Simulation summary

crystal & symmetry & system & functional & remark & result \\
\hline
TiN & Fm-3m & cleavage through a sheet of Fe on Ti sites in the (100) plane, 2.79 Fe per nm² or 1 per 4 primitive cells of the plane, neutral cell, cut between atomic planes 2.12 Å apart, with Ti and N outermost on both sides & r2SCAN & - & maximum local magnetic moment at a rigid opening of 2.2 Å 3.39 Bohr magnetons; maximum atomic moment m_max in the large-separation limit of rigid cleavage 3.36 Bohr magnetons \\
Mo3Al & Pm-3n & freestanding 0.97-nm-diameter nanowire oriented along the [100] direction, 24 atoms per unit cell, composition Al6Mo18 & PBEsol on rescaled r2SCAN geometries & functionals differ widely on its moments & largest local magnetic moment on any atom 0.23 Bohr magnetons; algebraically smallest magnetic moment on any atom (largest moment defined as positive) -0.03 Bohr magnetons; signed sum of atomic magnetic moments in the 24-atom cell 1.11 Bohr magnetons \\
TiAl & P4/mmm & free-standing 1.85 nm thick (111) film, indices of the four-atom cell, 8 atomic layers & r2SCAN & a lower magnetic state may have been missed; magnetic here, unlike the bulk, perhaps spuriously; functionals differ widely on its moments & largest local magnetic moment on any atom 1.13 Bohr magnetons; algebraically smallest magnetic moment on any atom (largest moment defined as positive) -0.70 Bohr magnetons; signed sum of atomic magnetic moments in the 16-atom cell 1.82 Bohr magnetons \\
Co & P63/mmc & decohesion between adjacent (11-20) planes, split where the atomic layer spacing is 1.23 Å & PBEsol & - & maximum local magnetic moment at a rigid opening of 0.15 Å 1.68 Bohr magnetons; maximum local magnetic moment at a rigid opening of 0.3 Å 1.72 Bohr magnetons; maximum local magnetic moment at a rigid opening of 0.45 Å 1.76 Bohr magnetons; maximum local magnetic moment at a rigid opening of 0.56 Å 1.78 Bohr magnetons; maximum local magnetic moment at a rigid opening of 0.6 Å 1.79 Bohr magnetons; maximum local magnetic moment at a rigid opening of 0.8 Å 1.83 Bohr magnetons \\